Computed values

Q: What does DFT-LDA give for tetragonal Pd6ZnZr (space group P4/mmm, #123)?
A: The density of electronic states g(E) within roughly 0.4 eV on either side of the Fermi level is 0.658 states/eV per atom.

Task: estimate the DFT (PBEsol) result for cubic Al12Ru (space group Im-3, #204).
Answer: density of electronic states g(E) within roughly 0.4 eV on either side of the Fermi level 0.289 states/eV per atom

Q: What does DFT (PBEsol) give for a Pd dopant on a Co site (Pd_Co) in trigonal AlCo2Si2 (space group P-3m1, #164) (1 in every 12 substituted)?
A: The density of electronic states g(E) within roughly 0.4 eV on either side of the Fermi level is 0.288 states/eV per atom.

Q: What does r2SCAN meta-GGA give for a neutral Pd vacancy in PdGeTe (space group P213) (24-atom cell)?
A: The density of electronic states g(E) within roughly 0.4 eV on either side of the Fermi level is 0.326 states/eV per atom.